Q: What does r²SCAN give for BaCuGa (C2/m, #12)?
A: The density is 5.58 g/cm³, the energy above competing phases is 19 meV/atom, the cohesive energy is 3.25 eV/atom and the states at Fermi level is 0.72 per eV per atom.

Task: estimate the r²SCAN result for Li8Ag24Po5 (P-3, #147).
Answer: density 7.80 g/cm³, cohesive energy 2.79 eV/atom and states at Fermi level 0.16 per eV per atom

Task: estimate the r2SCAN+U+rVV10 result for VMoO5 (P4/n).
Answer: density 4.25 g/cm³ and energy above competing phases 21 meV/atom

Q: What does r²SCAN give for forsterite (Mg2SiO4)?
A: The density is 3.23 g/cm³, the energy above competing phases is -28 meV/atom and the cohesive energy is 5.86 eV/atom.
Experiment gives it a density of 3.21 g/cm³ (orthorhombic, 298 K).

Task: estimate the r²SCAN result for SmCoGe2 (Cmcm).
Answer: density 8.06 g/cm³, energy above competing phases 34 meV/atom and states at Fermi level 0.42 per eV per atom

Q: What does r²SCAN give for Ca2Ta2C3 (C2/m)?
A: The density is 7.44 g/cm³, the cohesive energy is 6.44 eV/atom and the states at Fermi level is 0.338 per eV per atom.

Task: estimate the GGA-PBEsol result for SrTa4C4 (I4/m, #87).
Answer: density 11.47 g/cm³, energy above competing phases 182 meV/atom and states at Fermi level 0.33 per eV per atom

Task: estimate the r2SCAN+U result for NiSnO3 (R3c, #161).
Answer: density 6.79 g/cm³ and energy above competing phases 22 meV/atom